## Ru(0001), with a quarter layer of O in hcp hollows (2×2), surface Ru atom (bonded to 9 Ru, and to N of the adsorbate; 1.2 Å below the adsorbate-free surface's top heavy atom) beside intact adsorbed 1,2,4-triazole, coverage 0.99 per nm²
RPBE ΔSCF on r²SCAN+rVV10 geometries results
remark: its lab check passed, but had no case like this
Ru 3d5/2 BE (vs. EF, one-point calibration to experiment): 279.75 eV
Ru 3d5/2 binding energy shift relative to the substrate peak: -0.24 eV

## clean (110)-oriented RuAl surface, surface Ru atom (bonded to 6 Al and 4 Ru, and to Cl of the adsorbate; 0.1 Å above the adsorbate-free surface's top heavy atom) beside intact adsorbed SiH3Cl, θ = 1.00 nm⁻²
RPBE ΔSCF on r²SCAN+rVV10 geometries results
remark: its lab check passed, but had no case like this; its calibration, in a metal, may not carry over; at best metastable, as a reacted form is lower
Ru 3d5/2 BE (vs. EF, one-point calibration to experiment): 278.75 eV